Simulation summary

r2SCAN+rVV10 predicts that AsK3Se3 (space group P213, no. 198) has a band center ε_4p − E_VBM of occupied Se states of -1.25 eV. r2SCAN+rVV10 gives Rb2KUTe4 (space group P2/m) a band center ε_5f − E_VBM of occupied U states of -0.86 eV, a tellurium 5s occupation number per atom of 1.7, a band center ε_5s − E_VBM of occupied Te states of -9.86 eV, a tellurium 5p occupation number per atom of 4.7 and a band center ε_5p − E_VBM of occupied Te states of -1.40 eV. r2SCAN+rVV10 gives BiCsSe3Zn (space group P21/m, no. 11) a band center ε_3d − E_VBM of occupied Zn states of -6.35 eV, a selenium 4p occupation number per atom of 4.9 and a band center ε_4p − E_VBM of occupied Se states of -1.79 eV. r2SCAN+rVV10 gives Ba4Bi6Se13 (space group P21/m, no. 11) a band center ε_4p − E_VBM of occupied Se states of -2.00 eV. r2SCAN+rVV10 gives AgS2Sb (space group P21/m, no. 11) a band center ε_3p − E_VBM of occupied S states of -3.15 eV. r2SCAN gives BaCoPr2S5 (space group I4/mcm, no. 140) a band center ε_3p − E_VBM of occupied S states of -2.44 eV. r2SCAN+U+rVV10 gives Br4Cl2MoTl2 (space group C2/m, no. 12) a band center ε_4p − E_VBM of occupied Br states of -1.90 eV, a chlorine 3p occupation number per atom of 5.4 and a band center ε_3p − E_VBM of occupied Cl states of -2.60 eV. r2SCAN+rVV10 predicts that TlAgTeCl6 (space group P312) has a band center ε_5s − E_VBM of occupied Te states of -11.03 eV, a tellurium 5p occupation number per atom of 2.6, a chlorine 3p occupation number per atom of 5.4 and a band center ε_3p − E_VBM of occupied Cl states of -2.64 eV. r2SCAN+rVV10 predicts that Br6Cs2HgTa (space group Pmmn, no. 59) has a band center ε_4p − E_VBM of occupied Br states of -3.67 eV. r2SCAN predicts that CdGa4MgS8 (space group P-4, no. 81) has a band center ε_3p − E_VBM of occupied S states of -1.94 eV. r2SCAN+rVV10 predicts that AgCl3NaTl (space group P21/m, no. 11) has a band center ε_3p − E_VBM of occupied Cl states of -1.93 eV. r2SCAN+rVV10 gives Cs2NaTlBr6 (space group Fm-3m) a band center ε_4p − E_VBM of occupied Br states of -1.02 eV. r2SCAN gives KLiS4Sb2 (space group Cmcm, no. 63) a band center ε_3p − E_VBM of occupied S states of -2.90 eV. r2SCAN+rVV10 predicts that beta-BiCsS2 has a band center ε_3p − E_VBM of occupied S states of -1.55 eV. r2SCAN gives Cr3GaSe8Zn2 (space group R-3m, no. 166) a band center ε_3d − E_VBM of occupied Cr states of -2.09 eV, a selenium 4p occupation number per atom of 4.7 and a band center ε_4p − E_VBM of occupied Se states of -2.72 eV. r2SCAN+rVV10 predicts that Br6CeNaRb (space group P-31c, no. 163) has a band center ε_4p − E_VBM of occupied Br states of -0.86 eV. r2SCAN+rVV10 predicts that Pb3Sn2GeTe6 (space group C2/m) has a band center ε_5p − E_VBM of occupied Te states of -2.73 eV. r2SCAN+rVV10 predicts that AsRaRbS4 (space group P21/m, no. 11) has a band center ε_3p − E_VBM of occupied S states of -1.61 eV. r2SCAN+rVV10 gives GdHgRbSe3 (space group Cmcm, no. 63) a band center ε_5d − E_VBM of occupied Hg states of -6.73 eV, a selenium 4p occupation number per atom of 4.8 and a band center ε_4p − E_VBM of occupied Se states of -1.71 eV. r2SCAN+rVV10 gives K3PaTe8 (space group I-42m, no. 121) a band center ε_5s − E_VBM of occupied Te states of -10.79 eV, a tellurium 5p occupation number per atom of 4.3 and a band center ε_5p − E_VBM of occupied Te states of -2.30 eV. r2SCAN+rVV10 predicts that MnRb2SiTe4 (space group I-42m, no. 121) has a band center ε_5s − E_VBM of occupied Te states of -10.38 eV, a tellurium 5p occupation number per atom of 4.7 and a band center ε_5p − E_VBM of occupied Te states of -1.77 eV. r2SCAN+rVV10 predicts that CuIn5Te8 (space group C2, no. 5) has a band center ε_5s − E_VBM of occupied Te states of -11.22 eV, a tellurium 5p occupation number per atom of 4.3 and a band center ε_5p − E_VBM of occupied Te states of -2.73 eV. r2SCAN+rVV10 gives AgBiBr6Na2 (space group R3, no. 146) a band center ε_4p − E_VBM of occupied Br states of -2.09 eV. r2SCAN+rVV10 gives FrLaTe4 (space group P4/nbm) a band center ε_5p − E_VBM of occupied Te states of -2.51 eV.